First-principles data

We ran the study of a defect (r²SCAN+rVV10, against HSE06's band edges) on a H interstitial defect in lead(II) iodide in #58 and found that its defect formation energy E_f (EF at midgap, most favorable chemical potentials) is 1.75 eV.
When a H interstitial defect in orthorhombic cadmium metastannate is calculated with the study of a defect (r²SCAN, against HSE06's band edges), the defect formation energy E_f (EF at midgap, most favorable chemical potentials) is -0.60 eV.
We ran the study of a defect (r²SCAN, against HSE06's band edges, with one trapped carrier's self-interaction removed) on H vacancy in RbBaH3 in P4/nmm and found that its defect formation energy E_f (EF at midgap, most favorable chemical potentials) is -0.34 eV.
When a H interstitial defect in rubidium germanium bromide in #9 is calculated with the study of a defect (r²SCAN+rVV10, against HSE06's band edges), the defect formation energy E_f (EF at midgap, most favorable chemical potentials) is 1.05 eV and the ΔE_form(H_i, q = +1, EF = E_VBM) for a H2 gas reservoir is 1.62 eV.
We ran the study of a defect (r²SCAN, against HSE06's band edges, with one trapped carrier's self-interaction removed) on P on S's site in Li2Zn3S4 in P-4m2 and found that its defect formation energy E_f (EF at midgap, most favorable chemical potentials) is 0.49 eV.
When a H interstitial defect in strontium disulfide in #140 is calculated with the study of a defect (r²SCAN, against HSE06's band edges), the defect formation energy E_f (EF at midgap, most favorable chemical potentials) is 1.10 eV.
When a H interstitial defect in YLiTe2 in #164 is calculated with the study of a defect (r²SCAN+rVV10, against HSE06's band edges), the defect formation energy E_f (EF at midgap, most favorable chemical potentials) is 1.58 eV.
We ran the study of a defect (r²SCAN, against HSE06's band edges, with one trapped carrier's self-interaction removed) on a Tl-for-Pb substitution in PTO in #160 and found that its defect formation energy E_f (EF at midgap, most favorable chemical potentials) is 0.24 eV, its peak emission energy Eem of the defect is 1.95 eV and its classical energy barrier to non-radiative capture at the defect is 1.40 eV.
When a S-for-Cl substitution in potassium germanium trichloride in #33 is calculated with the study of a defect (r²SCAN+rVV10, against HSE06's band edges, with one trapped carrier's self-interaction removed), the defect formation energy E_f (EF at midgap, most favorable chemical potentials) is -0.05 eV.
When interstitial H in Cu3PO4 in C2/c is calculated with the study of a defect (r²SCAN, against HSE06's band edges), the defect formation energy E_f (EF at midgap, most favorable chemical potentials) is 1.16 eV.
We ran the study of a defect (r²SCAN, against HSE06's band edges) on a H interstitial defect in CuLaS2 in #14 and found that its defect formation energy E_f (EF at midgap, most favorable chemical potentials) is 1.66 eV.
We ran the study of a defect (r²SCAN+rVV10, against HSE06's band edges) on a Br vacancy in Y2BrF5 in #14 and found that its defect formation energy E_f (EF at midgap, most favorable chemical potentials) is 0.34 eV.